Simulation summary

When wurtzite GaN with Er on 4.17% of the cation sites (stress-free, one quasi-random Ga46Er2N48 cell) is calculated with DFT-PBEsol (remark: not checked against measurements), the static dielectric constant perpendicular to c at fixed strain is 10.34 and the static relative permittivity εr along c at constant strain is 11.51.

We ran DFT (LDA) on wurtzite Al₀.₇₅Sc₀.₂₅N containing 8.33 at.% gallium relative to total cations ((0001)-oriented film at +2% biaxial strain, single Al₃₂Sc₁₂Ga₄N₄₈ special quasirandom structure) (remark: not checked against measurements) and found that its static dielectric constant perpendicular to c at fixed strain is 9.85 and its static relative permittivity εr along c at constant strain is 14.16.

When wurtzite GaN co-doped with Mg (8.33% of cation sites) and Hf (8.33% of cation sites) (stress-free, Ga₄₀Mg₄Hf₄N₄₈ SQS supercell, one configuration) is calculated with DFT-r2SCAN (remark: not checked against measurements), the static dielectric constant perpendicular to c at fixed strain is 9.94 and the static relative permittivity εr along c at constant strain is 11.95.

We ran r2SCAN+rVV10 on wurtzite AlN with Mg on 8.33% of the cation sites and Ti on 8.33% of the cation sites ((0001) film at +1% biaxial strain, one quasi-random Al40Mg4Ti4N48 cell) (remark: not checked against measurements) and found that its static dielectric constant perpendicular to c at fixed strain is 8.72 and its static relative permittivity εr along c at constant strain is 11.29.

When wurtzite AlN co-doped with Ca (8.33% of cation sites) and Ta (4.17% of cation sites) (stress-free, Al₄₂Ca₄Ta₂N₄₈ SQS supercell, one configuration) is calculated with DFT-HSE06, the static dielectric constant perpendicular to c at fixed strain is 8.45 and the static relative permittivity εr along c at constant strain is 10.18.

We ran DFT-r2SCAN on wurtzite-type Al₀.₇₅Sc₀.₂₅N substituted with beryllium on 18.8% of the cation sites and compensating nitrogen vacancies on 6.25% of the nitrogen sites (stress-free, Al₂₇Sc₁₂Be₉N₄₅ SQS supercell, one configuration) and found that its static dielectric constant perpendicular to c at fixed strain is 9.35 and its static relative permittivity εr along c at constant strain is 14.26.

We ran DFT-PBEsol on wurtzite GaN with Ca on 4.17% of the cation sites and Ta on 2.08% of the cation sites (stress-free, one quasi-random Ga45Ca2TaN48 cell) (remark: not checked against measurements) and found that its static dielectric constant perpendicular to c at fixed strain is 10.54 and its static relative permittivity εr along c at constant strain is 11.79.

When wurtzite GaN containing 8.33 at.% lanthanum relative to total cations ((0001)-oriented film at +2% biaxial strain, single Ga₄₄La₄N₄₈ special quasirandom structure) is calculated with DFT (LDA) (remark: not checked against measurements), the static dielectric constant perpendicular to c at fixed strain is 12.03 and the static relative permittivity εr along c at constant strain is 13.03.

We ran DFT-PBEsol on wurtzite GaN containing 16.7 at.% boron relative to total cations ((0001)-oriented film at +2% biaxial strain, single Ga₄₀B₈N₄₈ special quasirandom structure) (remark: not checked against measurements) and found that its static dielectric constant perpendicular to c at fixed strain is 11.37 and its static relative permittivity εr along c at constant strain is 11.68.

We ran DFT-HSE06 on wurtzite Al₀.₇₅Sc₀.₂₅N containing 16.7 at.% indium relative to total cations (stress-free, Al₂₈Sc₁₂In₈N₄₈ SQS supercell, one configuration) and found that its static dielectric constant perpendicular to c at fixed strain is 9.38 and its static relative permittivity εr along c at constant strain is 11.93.

We ran r2SCAN+rVV10 on wurtzite Ga0.75Sc0.25N with Gd on 2.08% of the cation sites (stress-free, one quasi-random Ga35Sc12GdN48 cell) (remark: not checked against measurements) and found that its static dielectric constant perpendicular to c at fixed strain is 10.56 and its static relative permittivity εr along c at constant strain is 12.81.

We ran DFT-HSE06 on wurtzite AlN co-doped with Ga (16.7% of cation sites) and Y (16.7% of cation sites) (stress-free, Al₃₂Ga₈Y₈N₄₈ SQS supercell, one configuration) and found that its static dielectric constant perpendicular to c at fixed strain is 9.32 and its static relative permittivity εr along c at constant strain is 11.38.

We ran DFT-PBEsol on wurtzite Al₀.₇₅Sc₀.₂₅N containing 16.7 at.% lanthanum relative to total cations ((0001)-oriented film at -1% biaxial strain, single Al₂₈Sc₁₂La₈N₄₈ special quasirandom structure) (remark: not checked against measurements) and found that its static dielectric constant perpendicular to c at fixed strain is 13.48 and its static relative permittivity εr along c at constant strain is 16.57.

We ran DFT-HSE06 on wurtzite Al₀.₆₇Sc₀.₃₃N co-doped with Ca on 8.33% of cation sites and O on 8.33% of anion sites (stress-free, Al₂₈Sc₁₆Ca₄N₄₄O₄ SQS supercell, one configuration) and found that its static dielectric constant perpendicular to c at fixed strain is 9.46 and its static relative permittivity εr along c at constant strain is 12.86.

We ran DFT-r2SCAN on wurtzite GaN co-doped with Zn (16.7% of cation sites) and Sn (16.7% of cation sites) (stress-free, Ga₃₂Zn₈Sn₈N₄₈ SQS supercell, one configuration) (remark: not checked against measurements) and found that its static dielectric constant perpendicular to c at fixed strain is 11.03 and its static relative permittivity εr along c at constant strain is 12.25.

We ran DFT-HSE06 on wurtzite AlN with La on 25% of the cation sites (stress-free, one quasi-random Al36La12N48 cell) and found that its static dielectric constant perpendicular to c at fixed strain is 12.86 and its static relative permittivity εr along c at constant strain is 14.88.

When wurtzite AlN containing 33.3 at.% indium relative to total cations ((0001)-oriented film at +3% biaxial strain, single Al₃₂In₁₆N₄₈ special quasirandom structure) is calculated with DFT-PBEsol (remark: not checked against measurements), the static dielectric constant perpendicular to c at fixed strain is 10.48 and the static relative permittivity εr along c at constant strain is 12.04.

We ran DFT-PBEsol on wurtzite GaN containing 8.33 at.% yttrium relative to total cations ((0001)-oriented film at -1% biaxial strain, single Ga₄₄Y₄N₄₈ special quasirandom structure) (remark: not checked against measurements) and found that its static dielectric constant perpendicular to c at fixed strain is 10.44 and its static relative permittivity εr along c at constant strain is 11.99.

When w-AlN with 25% B on the cation sublattice, ordered as complete columns parallel to c (no external stress, supercell composition Al₃₆B₁₂N₄₈) is calculated with r2SCAN+rVV10, the static dielectric constant perpendicular to c at fixed strain is 8.88 and the static relative permittivity εr along c at constant strain is 9.87.

When wurtzite AlN co-doped with Ca (8.33% of cation sites) and Hf (8.33% of cation sites) ((0001)-oriented film at -3% biaxial strain, single Al₄₀Ca₄Hf₄N₄₈ special quasirandom structure) is calculated with DFT-r2SCAN (remark: not checked against measurements), the static dielectric constant perpendicular to c at fixed strain is 8.44 and the static relative permittivity εr along c at constant strain is 10.33.

We ran DFT-PBEsol on wurtzite ZnO co-doped with Li (8.33% of cation sites) and B (8.33% of cation sites) (stress-free, Zn₄₀Li₄B₄O₄₈ SQS supercell, one configuration) (remark: not checked against measurements) and found that its static dielectric constant perpendicular to c at fixed strain is 10.35 and its static relative permittivity εr along c at constant strain is 10.48.

When wurtzite AlN with Mg on 25% of the cation sites and Ta on 12.5% of the cation sites ((0001) film at 0% biaxial strain, one quasi-random Al30Mg12Ta6N48 cell) is calculated with DFT-PBEsol (remark: not checked against measurements), the static dielectric constant perpendicular to c at fixed strain is 9.48 and the static relative permittivity εr along c at constant strain is 12.12.

We ran DFT-PBEsol on wurtzite AlN co-doped with Ca (16.7% of cation sites) and Si (16.7% of cation sites) ((0001)-oriented film at +2% biaxial strain, single Al₃₂Ca₈Si₈N₄₈ special quasirandom structure) (remark: not checked against measurements) and found that its static dielectric constant perpendicular to c at fixed strain is 10.28 and its static relative permittivity εr along c at constant strain is 11.51.

When wurtzite AlN containing 33.3 at.% gadolinium relative to total cations ((0001)-oriented film at +3% biaxial strain, single Al₃₂Gd₁₆N₄₈ special quasirandom structure) is calculated with DFT-PBEsol (remark: not checked against measurements), the static dielectric constant perpendicular to c at fixed strain is 12.07 and the static relative permittivity εr along c at constant strain is 16.20.